At the rev-vdW-DF2 level, the band of the bend of OH bonded to Si (mixed with the bend of OH bonded to Ga; the lower in wavenumber of 2 such; 2 modes per cell) at the reacting site before the step Ga-O-H* + HfCl4 → Ga-O-HfCl3* + HCl (earlier: GaMe3 binds at O-H and loses Me as CH4, then H2O replaces the grafted group's Me with OH, releasing CH4 (twice)) on hydroxylated α-cristobalite SiO₂(101) (single silanols, 4.9 OH/nm²) (1.6 nm² cell) (remark: not checked against measurements) shows an integrated IR absorption intensity per cell, polarised along the surface normal of 41 km/mol.

According to PBEsol, the band of the umbrella of SiH3 bonded to O (mixed with the antisymmetric deformation of SiH3 bonded to O; one mode per cell) at the reacting site before the step O-SiH3* + H2O → O-SiH2(OH)* + H2 (earlier: SiH3(NiPr2) binds at O-H and loses NiPr2 as HNiPr2) on amorphous InGaZnO₄ with 6.9 OH/nm² (1.2 nm² cell) (remark: not checked against measurements; one small patch, and a learned potential made the glass) has an integrated IR absorption intensity per cell, polarised along the surface normal of 20 km/mol.

At the PBEsol level, the band of the Si-H stretch of SiH bonded to three Si (2 modes per cell) at the reacting site before the step O-H* + O-MoO2Cl* → (O)2MoO2* + HCl (earlier: MoO2Cl2 binds at O-H and loses Cl as HCl) on (OH + H)/Si(100)-(2×1) with one pair on every dimer and all pairs oriented alike along the row (1.2 nm² cell) (remark: not checked against measurements; another conformer than in r2SCAN+rVV10) shows an integrated IR absorption intensity per cell, polarised along the surface normal of 11 km/mol.

According to r2SCAN+rVV10, the band of the O-H stretch of hydrogen-bonded OH bonded to two Al (one mode per cell) at the reacting site after the step O-H* + RuCp2 → O-Ru(C5H5)* + CpH on hydroxylated (0001) surface of α-Al₂O₃ at a bridging OH coverage of 15.3 nm⁻² (1.4 nm² cell) (remark: not checked against measurements; the product may have lower forms) has an integrated IR absorption intensity per cell, polarised along the surface normal of 0.1 km/mol.

At the PBEsol level, the band of the Si-N stretch of NH bonded to two Si (mixed with the Si-F stretch of F bonded to Si; one mode per cell) on amorphous Si3N4 with 4.3 F and 4.3 NH per nm² (1.2 nm² cell) (remark: not checked against measurements; one small patch, and a learned potential made the glass) shows an integrated IR absorption intensity per cell, polarised along the surface normal of 3.1 km/mol.

According to rev-vdW-DF2, the band of the skeletal bend at N bonded to two C, Ge and Hf (mixed with the Ge-N stretch of N bonded to two C, Ge and Hf; skeletal bend at Hf bonded to two Ge and three N; one mode per cell) at the reacting site after the step Hf(NMe2)4 → Hf(NMe2)3* + NMe2* on bare Ge(100), with buckled dimers (p(2×2)) (1.3 nm² cell) (remark: not checked against measurements; the product may have lower forms) has an integrated IR absorption intensity per cell, polarised along the surface normal of 2.9 km/mol.

At the r2SCAN+rVV10 level, the band of the antisymmetric Si-C stretch of CH3 bonded to Si (mixed with the rock of CH3 bonded to Si; the lower in wavenumber of 2 such; 2 modes per cell) at the reacting site after the step SiMe3Cl → SiMe3* + Cl* on adsorbate-free TiN(100) (1.2 nm² cell) (remark: not checked against measurements; the product may have lower forms) shows an integrated IR absorption intensity per cell, polarised along the surface normal of 0.0 km/mol.